DFT-PBEsol predicts that tetragonal lanthanum ruthenium germanide (LaRu2Ge2) in I4/mmm, No. 139 has a density of states N(E) averaged over approximately E_F ± 0.2 eV of 0.468 states/eV per atom, a directionally averaged bare plasma frequency of 4.138 eV, a bare in-plane plasma frequency ω_p,ab of 3.237 eV, a free-carrier plasma energy in the c direction of 5.514 eV, a product of resistivity and electron mean free path, averaged over directions of 16.21 10⁻¹⁶ Ω m² and a ρλ perpendicular to the c-axis of 25.12 10⁻¹⁶ Ω m². DFT-PBEsol gives D022 TaPd3 in I4/mmm a density of states N(E) averaged over approximately E_F ± 0.2 eV of 0.357 states/eV per atom, an avg. Fermi velocity v_F of 5.324 10⁵ m/s, a directionally averaged bare plasma frequency of 4.487 eV, a bare in-plane plasma frequency ω_p,ab of 4.674 eV, a free-carrier plasma energy in the c direction of 4.086 eV and a product of resistivity and electron mean free path, averaged over directions of 14.76 10⁻¹⁶ Ω m².